DFT results

We ran PET-OMat-S (machine-learned potential) on Ba2MnZn2As2O2 (I4/mmm) (-1% equibiaxial strain in (001)) and found that its energy relative to the unstrained cell is 1.708 meV/atom and its mean in-plane stress, positive in tension is -1.361 GPa.
When Na2ZnSiS2Se2 (Fmm2) (+1.2% equibiaxial strain in (010)) is calculated with DFT (r2SCAN), the energy relative to the unstrained cell is 2.013 meV/atom and the mean in-plane stress, positive in tension is 1.091 GPa.
We ran DFT (LDA) on Tl2PdHgCl6 (C2/m) (+4.5% [001]/[010] shear strain) and found that its energy relative to the unstrained cell is 1.831 meV/atom and its shear stress is 0.531 GPa.
We ran DFT-PBEsol on ordered Cd0.4Hg0.6S0.2Te0.8 (Cm) (-0.8% [010] uniaxial strain) and found that its energy relative to the unstrained cell is 0.269 meV/atom and its uniaxial stress, positive in tension is -0.331 GPa.
When hexagonal WSi2 (P6222) (-0.8% uniaxial strain along [11-20]) is calculated with PET-MAD-S 1.6 (machine-learned potential), the energy relative to the unstrained cell is 0.987 meV/atom and the uniaxial stress, positive in tension is -3.072 GPa.
We ran vdW-DF3-opt2 on Sr6ZrO8 (Fm-3m) (+1.5% uniaxial strain along [111]) and found that its energy relative to the unstrained cell is 1.611 meV/atom and its uniaxial stress, positive in tension is 2.100 GPa.
We ran DFT (r2SCAN) on CsKPdGe2 (P-6m2) (+2% biaxial strain in the (10-10) plane) and found that its energy relative to the unstrained cell is 7.957 meV/atom and its mean in-plane stress, positive in tension is 1.438 GPa.
We ran rVV10 on beta-V2O5 (-1.2% equibiaxial strain in (001)) and found that its energy relative to the unstrained cell is 2.491 meV/atom and its mean in-plane stress, positive in tension is -2.878 GPa.
When ordered Ge0.75Si0.25 (R3m) (+2% equibiaxial strain in (0001)) is calculated with DFT-PBEsol, the energy relative to the unstrained cell is 9.392 meV/atom and the mean in-plane stress, positive in tension is 3.289 GPa.
We ran DFT-PBEsol on wurtzite AlAs (+2.4% [0001] uniaxial strain) and found that its energy relative to the unstrained cell is 5.306 meV/atom and its uniaxial stress, positive in tension is 3.100 GPa.
We ran DFT (LDA) on Pb7Sn3 (C2/m) (+2% equibiaxial strain in (001)) (remark: doubtful) and found that its energy relative to the unstrained cell is 6.105 meV/atom.
We ran GFN1-xTB (tight binding) on In5N4P (R3m) (-1.5% [0001] uniaxial strain) and found that its energy relative to the unstrained cell is 1.080 meV/atom and its uniaxial stress, positive in tension is -1.310 GPa.